Calculated properties

At the r²SCAN level, Ge<sub>2</sub>C<sub>3</sub> [R-3m] shows an electron effective mass of 0.18 m0.
At the PBEsol level, rhombohedral Al4C3 [R-3m] (-1.5% biaxial strain in the (0001) plane) shows an electron effective mass of 0.34 m0.
According to LDA, InCu7O4 [C2/m] (+1% uniaxial strain along [001]) has an electron effective mass of 0.21 m0.
At the LDA level, BeSO4 [I-4] shows an electron effective mass of 0.62 m0.
According to PW91, hafnium silicate [Cmmm] has an electron effective mass of 0.52 m0.
According to GLLB-SC, InAl<sub>4</sub>BN<sub>6</sub> [P3m1] has an electron effective mass of 0.50 m0.
At the vdW-DF-cx level, the zinc tin oxide ZnSn<sub>3</sub>O<sub>4</sub> [P4mm] shows an electron effective mass of 0.50 m0.
At the mBJ level, In3GaAlSb5 [P1] (P1 order with 47% unlike pairs) shows an electron effective mass of 0.03 m0.
According to r²SCAN, wurtzite aluminum nitride [P6<sub>3</sub>mc] (uniaxial strain ∥ [0001]: +1%, transverse dimensions constant) has an electron effective mass of 0.31 m0.
According to LDA, orthorhombic germanium monosulfide [Pnma] (+2.4% (100) biaxial strain) has an electron effective mass of 0.26 m0.
According to LDA, the cadmium mercury telluride Cd<sub>4</sub>HgTe<sub>5</sub> [Imm2] has an electron effective mass of 0.04 m0.
According to PBEsol+U, strontium cerate [P3m1] (biaxially strained by -3% in the (0001) plane, cell otherwise fixed) (remark: doubtful) has an electron effective mass of 6.41 m0.
At the PBEsol level, MgSnGe2N4 [Cm] (at 20 GPa) shows an electron effective mass of 0.60 m0.
According to PBEsol, the scandium gadolinium oxide ScGdO<sub>3</sub> [P3m1] (remark: doubtful) has an electron effective mass of 2.26 m0.
At the PBE level, the zinc indium gallium oxide Zn<sub>4</sub>InGaO<sub>7</sub> [P6<sub>3</sub>/mmc] shows an electron effective mass of 0.16 m0.
According to optB88-vdW, Ca2WMoO8 [C2] (-1.2% uniaxial strain along [010]) (remark: doubtful) has an electron effective mass of 4.63 m0.